Computed values

Q: What does DD-r2SCAN give for Mg_Hf-Ta_Hf in ordered Hf0.5Zr0.5O2 (Pc) (alloy with ordered site occupancies, energetically preferred defect structure taken separately for each charge) (remark: the supercell may bias an open shell's anisotropy; not checked against measurements)?
A: The algebraically smallest eigenvalue of Pij, the elastic dipole tensor, in the 0 charge state (positive if the crystal expands) is -5.8 eV, the intermediate eigenvalue of the elastic dipole tensor in charge state 0 (positive for lattice expansion) is -3.5 eV and the largest principal value of the elastic dipole tensor in charge state 0 (positive for lattice expansion) is -1.0 eV.

Q: What does DFT (r2SCAN) give for Mg_Si-Si_N in β-Si3N4 (P63/m) (global-minimum configuration found for each charge state) (remark: not checked against measurements)?
A: The lowest eigenvalue of the elastic dipole tensor in charge state +3, with the Fermi level at the VBM (positive for lattice expansion) is -12.0 eV, the intermediate principal value of the elastic dipole tensor (positive = expansive) for charge state +3, Fermi level at the VBM is 1.2 eV and the largest elastic dipole eigenvalue at charge +3, Fermi energy at the valence-band maximum (positive if the lattice expands) is 16.1 eV.

Task: estimate the hybrid DFT (HSE06) result for Cr on Ga's site in zinc-blende GaSb (F-43m) (in its lowest form at each charge) (remark: not checked against measurements).
Answer: algebraically smallest eigenvalue of Pij, the elastic dipole tensor, in the 0 charge state (positive if the crystal expands) -1.8 eV, intermediate eigenvalue of the elastic dipole tensor in charge state 0 (positive for lattice expansion) -0.9 eV and largest principal value of the elastic dipole tensor in charge state 0 (positive for lattice expansion) 5.2 eV

Task: estimate the hybrid DFT (HSE06) result for La_Hf-N_O in Hf1 O4 Si1 (I41/amd) (global-minimum configuration found for each charge state) (remark: the supercell may bias an open shell's anisotropy; not checked against measurements).
Answer: algebraically smallest eigenvalue of Pij, the elastic dipole tensor, in the 0 charge state (positive if the crystal expands) 26.2 eV, intermediate eigenvalue of the elastic dipole tensor in charge state 0 (positive for lattice expansion) 28.1 eV and largest principal value of the elastic dipole tensor in charge state 0 (positive for lattice expansion) 32.5 eV

Task: estimate the DD-r2SCAN result for Be_In-Se_P in zinc-blende InP (F-43m) (global-minimum configuration found for each charge state).
Answer: algebraically smallest eigenvalue of Pij, the elastic dipole tensor, in the 0 charge state (positive if the crystal expands) -8.2 eV, intermediate eigenvalue of the elastic dipole tensor in charge state 0 (positive for lattice expansion) -8.2 eV and largest principal value of the elastic dipole tensor in charge state 0 (positive for lattice expansion) -6.4 eV

Q: What does hybrid DFT (HSE06) give for Bi_Si-Pt_Si in c-Si (global-minimum configuration found for each charge state) (remark: the spin is unsure)?
A: The lowest eigenvalue of the elastic dipole tensor in charge state +1, with the Fermi level at the VBM (positive for lattice expansion) is 2.7 eV, the intermediate principal value of the elastic dipole tensor (positive = expansive) for charge state +1, Fermi level at the VBM is 2.7 eV and the largest elastic dipole eigenvalue at charge +1, Fermi energy at the valence-band maximum (positive if the lattice expands) is 19.8 eV.

Q: What does hybrid DFT (HSE06) give for Lu_Hf-Ti_Hf in monoclinic HfO2 (P21/c) (global-minimum configuration found for each charge state) (remark: not checked against measurements)?
A: The lowest eigenvalue of the elastic dipole tensor in charge state -1, with the Fermi level at the VBM (positive for lattice expansion) is -3.9 eV, the intermediate principal value of the elastic dipole tensor (positive = expansive) for charge state -1, Fermi level at the VBM is 0.6 eV and the largest elastic dipole eigenvalue at charge -1, Fermi energy at the valence-band maximum (positive if the lattice expands) is 5.1 eV.

Q: What does DD-r2SCAN give for a vanadium atom occupying a Ga lattice site in zinc-blende GaP (F-43m) (global-minimum configuration found for each charge state) (remark: not checked against measurements)?
A: The lowest eigenvalue of the elastic dipole tensor in charge state -1, with the Fermi level at the VBM (positive for lattice expansion) is 0.9 eV, the intermediate principal value of the elastic dipole tensor (positive = expansive) for charge state -1, Fermi level at the VBM is 0.9 eV and the largest elastic dipole eigenvalue at charge -1, Fermi energy at the valence-band maximum (positive if the lattice expands) is 4.8 eV.

Task: estimate the DFT (PBEsol) result for La_Y-V_Y in bixbyite Y2O3 (in the most stable geometry along its diffusion pathway) (remark: a rival form or path lies close; not checked against measurements).
Answer: lowest eigenvalue of the elastic dipole tensor in charge state -3, with the Fermi level at the VBM (positive for lattice expansion) 13.7 eV, intermediate principal value of the elastic dipole tensor (positive = expansive) for charge state -3, Fermi level at the VBM 18.4 eV and largest elastic dipole eigenvalue at charge -3, Fermi energy at the valence-band maximum (positive if the lattice expands) 26.3 eV

Q: What does DD-r2SCAN give for In_Ga-F_i in wurtzite GaN (global-minimum configuration found for each charge state) (remark: not checked against measurements)?
A: The lowest eigenvalue of the elastic dipole tensor in charge state -1, with the Fermi level at the VBM (positive for lattice expansion) is 18.1 eV, the intermediate principal value of the elastic dipole tensor (positive = expansive) for charge state -1, Fermi level at the VBM is 19.4 eV and the largest elastic dipole eigenvalue at charge -1, Fermi energy at the valence-band maximum (positive if the lattice expands) is 20.5 eV.

Q: What does DFT (r2SCAN) give for Al on C's site next to Be on C's site in C (Fd-3m) (in its lowest form at each charge)?
A: The lowest eigenvalue of the elastic dipole tensor in charge state +1, with the Fermi level at the VBM (positive for lattice expansion) is 10.6 eV, the intermediate principal value of the elastic dipole tensor (positive = expansive) for charge state +1, Fermi level at the VBM is 34.9 eV and the largest elastic dipole eigenvalue at charge +1, Fermi energy at the valence-band maximum (positive if the lattice expands) is 34.9 eV.

Task: estimate the DD-r2SCAN result for Be on Al's site next to a vacancy of N in wurtzite AlN (P63mc) (in its lowest form at each charge) (remark: not checked against measurements).
Answer: lowest eigenvalue of the elastic dipole tensor in charge state +2, with the Fermi level at the VBM (positive for lattice expansion) -2.1 eV, intermediate principal value of the elastic dipole tensor (positive = expansive) for charge state +2, Fermi level at the VBM 1.2 eV and largest elastic dipole eigenvalue at charge +2, Fermi energy at the valence-band maximum (positive if the lattice expands) 12.1 eV